Calculated properties

[r²SCAN] monoclinic gallium oxide, complex of a Ca substitutional on Ga and an O vacancy, O site: 3-fold Ga coordination, mean distance 1.91 Å, Ga site: 6-fold O coordination, mean distance 2.00 Å, net moment 1 μB (q = +2) and 0 μB (q = +1), metastable geometry for q = +2 (remark: one charge would lose its carrier to a band; the host also self-traps holes; from an extrapolated curve; such barriers missed their lab check, and real ones can be far lower): Marcus hole-capture barrier, q = +1 = 0.31 eV
[HISS] wurtzite gallium nitride, complex of a Fe substitutional on Ga and a N self-interstitial, net magnetization 3 μB (q = +1), 4 μB (q = 0), metastable geometry for q = +1 (remark: may be a broken-symmetry spin state; the carrier changes its orbital on the way; such barriers missed their lab check, and real ones can be far lower): ΔEb for e⁻ capture (Marcus), initial charge state +1 = 0.73 eV, classical barrier for hole capture at charge state 0 (configuration-coordinate diagram) = 0.61 eV, Marcus hole-capture barrier, q = 0 = 0.62 eV
[r²SCAN] monoclinic hafnium oxide, complex of a C substitutional on O and a La substitutional on Hf, on O bonded to 3 Hf at 2.08 Å on average, magnetization 2 μB per cell at charge +1 and 1 μB per cell at charge 0, not the lowest-energy form at charge 0 (remark: it has rearranged away from the named sites; one charge is never the lowest (negative U); the host also self-traps holes; such barriers missed their lab check, and real ones can be far lower): Marcus hole-capture barrier, q = 0 = 0.34 eV
[HISS] bixbyite In2O3 (space group Ia-3), Co on In's site, on the In site with 6 O neighbours at a mean 2.18 Å, net spin 4 μB at charge 0 and 3 μB at charge -1 (remark: the carrier changes its orbital on the way; a real capture probably passes through an excited state; the host also self-traps holes; such barriers missed their lab check, and real ones can be far lower): Marcus hole-capture barrier, q = -1 = 0.34 eV
[HISS] rock-salt magnesium oxide, Mg vacancy, net spin moment: 1 μB for charge -1, 0 μB for charge -2 (remark: the carrier changes its orbital on the way; such barriers missed their lab check, and real ones can be far lower): Marcus hole-capture barrier, q = -2 = 0.00 eV
[DD-r2SCAN] wurtzite AlN (space group P63mc), Au on Al's site, net spin 1 μB at charge -1 and 0 μB at charge -2 (remark: the carrier changes its orbital on the way; such barriers missed their lab check, and real ones can be far lower): ΔEb for e⁻ capture (Marcus), initial charge state -1 = 2.49 eV, Marcus hole-capture barrier, q = -2 = 2.23 eV
[HISS] tetragonal strontium titanate (space group I4/mcm), Ag substitutional on Ti, net spin moment: 0 μB for charge +1, 1 μB for charge 0 (remark: the same atoms are lower as another defect; one charge is never the lowest (negative U); the carrier changes its orbital on the way; depends on the cell's size; may include a distortion of the host itself; such barriers missed their lab check, and real ones can be far lower): ΔEb for e⁻ capture (Marcus), initial charge state +1 = 0.56 eV, classical barrier for hole capture at charge state 0 (configuration-coordinate diagram) = 0.00 eV, Marcus hole-capture barrier, q = 0 = 0.00 eV
[HSE06] rutile TiO2 (space group P42/mnm), Os on Ti's site, net spin 2 μB at charge +2 and 3 μB at charge +1 (remark: depends on the cell's size; the host also self-traps holes; such barriers missed their lab check, and real ones can be far lower): Marcus hole-capture barrier, q = +1 = 0.06 eV
[DD-r2SCAN] zinc-blende gallium arsenide (space group F-43m), Rh interstitial defect, net spin moment: 2 μB for charge +1, 1 μB for charge 0 (remark: such barriers missed their lab check, and real ones can be far lower): ΔEb for e⁻ capture (Marcus), initial charge state +1 = 0.16 eV, Marcus hole-capture barrier, q = 0 = 0.50 eV
[HSE06] diamond cubic Si (space group Fd-3m), In on Si's site next to interstitial O, net spin 0 μB at charge +1 and 1 μB at charge 0 (remark: other motions may carry the capture; such barriers missed their lab check, and real ones can be far lower): ΔEb for e⁻ capture (Marcus), initial charge state +1 = 0.48 eV
[DD-r2SCAN] baddeleyite (zirconia), Ag substitutional on Zr, net spin moment: 1 μB for charge 0, 0 μB for charge -1 (remark: one charge is never the lowest (negative U); the same atoms are lower as another defect; the host also self-traps holes; such barriers missed their lab check, and real ones can be far lower): Marcus hole-capture barrier, q = -1 = 0.00 eV
[HSE06] ordered Hf0.5Zr0.5O2 (space group Pc), complex of a Ta substitutional on Hf and a H interstitial defect, net spin moment: 0 μB for charge +2, 1 μB for charge +1 (remark: one charge is never the lowest (negative U); the pair isn't bound at some charges; such barriers missed their lab check, and real ones can be far lower): ΔEb for e⁻ capture (Marcus), initial charge state +2 = 0.02 eV
[DD-r2SCAN] zinc-blende ZnTe, H interstitial defect, net spin moment: 0 μB for charge +1, 1 μB for charge 0 (remark: one charge is never the lowest (negative U); such barriers missed their lab check, and real ones can be far lower): ΔEb for e⁻ capture (Marcus), initial charge state +1 = 0.01 eV, classical barrier for hole capture at charge state 0 (configuration-coordinate diagram) = 0.84 eV, Marcus hole-capture barrier, q = 0 = 0.25 eV
[HSE06] beta-silicon nitride, complex of a Ti substitutional on Si and a H interstitial defect, net magnetization 0 μB (q = +1), 1 μB (q = 0), metastable geometry for q = 0 (remark: such barriers missed their lab check, and real ones can be far lower): ΔEb for e⁻ capture (Marcus), initial charge state +1 = 1.50 eV, classical barrier for hole capture at charge state 0 (configuration-coordinate diagram) = 1.32 eV, Marcus hole-capture barrier, q = 0 = 1.22 eV
[DD-r2SCAN] alpha-quartz silica, complex of an Al substitutional on Si and a Sn substitutional on Si, net magnetization 2 μB (q = +1), 1 μB (q = 0), metastable geometry for q = 0 (remark: such barriers missed their lab check, and real ones can be far lower): Marcus hole-capture barrier, q = 0 = 0.01 eV
[DD-r2SCAN] alpha-Al2O3 (space group R-3c), Zn on Al's site next to interstitial H, net spin 0 μB at charge 0 and 1 μB at charge -1, in a metastable form at charge 0 (remark: one charge is never the lowest (negative U); other motions may carry the capture; one vibration describes it poorly; from an extrapolated curve; such barriers missed their lab check, and real ones can be far lower): Marcus hole-capture barrier, q = -1 = 0.55 eV
[HISS] carbon (space group Fd-3m), complex of substitutional B and a H interstitial defect, net spin moment: 0 μB for charge 0, 1 μB for charge -1 (remark: the pair isn't bound at some charges; one vibration describes it poorly; from an extrapolated curve; such barriers missed their lab check, and real ones can be far lower): ΔEb for e⁻ capture (Marcus), initial charge state 0 = 0.12 eV
[r²SCAN] sinoite (disilicon dinitride oxide), Ge substitutional on Si, net spin moment: 1 μB for charge -1, 0 μB for charge -2 (remark: one charge is never the lowest (negative U); it has rearranged away from the named sites; the same atoms are lower as another defect; one vibration describes it poorly; other motions may carry the capture; such barriers missed their lab check, and real ones can be far lower): Marcus hole-capture barrier, q = -2 = 0.60 eV
[HISS] 2H-tungsten diselenide (space group P6_3/mmc), W vacancy, net magnetization 2 μB (q = 0), 3 μB (q = -1), metastable geometry for q = 0 (remark: the spin is unsure; the carrier changes its orbital on the way; such barriers missed their lab check, and real ones can be far lower): Marcus hole-capture barrier, q = -1 = 0.24 eV
[r²SCAN] zinc-blende boron arsenide, Ni substitutional on B, net spin moment: 3 μB for charge 0, 2 μB for charge -1 (remark: the carrier changes its orbital on the way; such barriers missed their lab check, and real ones can be far lower): ΔEb for e⁻ capture (Marcus), initial charge state 0 = 0.77 eV, Marcus hole-capture barrier, q = -1 = 0.28 eV
[HSE06] ZB indium phosphide, In-on-P antisite defect, net spin moment: 2 μB for charge 0, 1 μB for charge -1 (remark: such barriers missed their lab check, and real ones can be far lower): ΔEb for e⁻ capture (Marcus), initial charge state 0 = 0.01 eV, Marcus hole-capture barrier, q = -1 = 0.55 eV
[r²SCAN] wurtzite ZnO (space group P63mc), Ga on Zn's site next to a vacancy of O, net spin 1 μB at charge +2 and 0 μB at charge +1 (remark: one charge is never the lowest (negative U); the pair isn't bound at some charges; one charge would lose its carrier to a band; from an extrapolated curve; such barriers missed their lab check, and real ones can be far lower): ΔEb for e⁻ capture (Marcus), initial charge state +2 = 0.04 eV, Marcus hole-capture barrier, q = +1 = 0.25 eV
[DD-r2SCAN] molybdenite (molybdenum disulfide) (space group P6_3/mmc), F substitutional on S, net spin moment: 0 μB for charge +1, 1 μB for charge 0 (remark: the carrier changes its orbital on the way; such barriers missed their lab check, and real ones can be far lower): ΔEb for e⁻ capture (Marcus), initial charge state +1 = 0.16 eV, classical barrier for hole capture at charge state 0 (configuration-coordinate diagram) = 0.03 eV, Marcus hole-capture barrier, q = 0 = 0.04 eV
[HSE06] hexagonal La2O3 (space group P-3m1), Fe on La's site, net spin 4 μB at charge -1 and 3 μB at charge -2 (remark: it has rearranged away from the named sites; the carrier changes its orbital on the way; a real capture probably passes through an excited state; one vibration describes it poorly; the host also self-traps holes; from an extrapolated curve; such barriers missed their lab check, and real ones can be far lower): Marcus hole-capture barrier, q = -2 = 1.23 eV